DFT results

AlGaTe3 in Cc, +2% biaxial strain in the (100) plane by LDA (remark: without LO-TO splitting) -> highest zone-center phonon 334 cm⁻¹